DFT results

Fe3Co in #65 was studied in EAM (force field), where its atomic volume equals 11.5 Å³/atom.
Within PET-OMat-S (machine-learned potential), Fe2CoNi in #119 is found to have an atomic volume of 11.3 Å³/atom.
Within PET-OMat-S+D3(BJ) (machine-learned potential), Li2Sc2Te3Se in #160 is found to have an atomic volume of 29.7 Å³/atom.
Within PBE+U, Ca2Ti2O5S in #38 is found to have an atomic volume of 14.5 Å³/atom.
Within GGA-PBEsol, CuAgIn2Se4 in #82 is found to have an atomic volume of 25.7 Å³/atom.
Within PET-OMat-S+D3(BJ) (machine-learned potential), In3Se2S in #8 is found to have an atomic volume of 28.3 Å³/atom.
SnGeSi in #46 was studied in GGA-PBEsol, where its atomic volume equals 25.2 Å³/atom.
TiW2 in #65 was studied in GGA-PBE, where its atomic volume equals 16.1 Å³/atom.
AlGa7As4Sb4 in P3m1 was studied in DFT-LDA, where its atomic volume equals 25.1 Å³/atom.
Ga3Al2PAs4 in #160 was studied in SevenNet-l3i5 (machine-learned potential), where its atomic volume equals 23.1 Å³/atom.
Within GGA-PBEsol, InAlO3 in #12 is found to have an atomic volume of 11.9 Å³/atom.
MnFePtNi in #99 was studied in GGA-PBEsol, where its atomic volume equals 12.6 Å³/atom.
Within vdW-DF-C09, SnPb3Ge4Si4 in #1 is found to have an atomic volume of 26.9 Å³/atom.
Within GGA-PBEsol, K3GaCl6 in #225 is found to have an atomic volume of 28.6 Å³/atom.
In2PAs in Pmn21 was studied in GFN1-xTB (tight binding), where its atomic volume equals 27.3 Å³/atom.
BeHgZn2Se2Te2 in Pmm2 was studied in GGA-PBEsol, where its atomic volume equals 24.9 Å³/atom.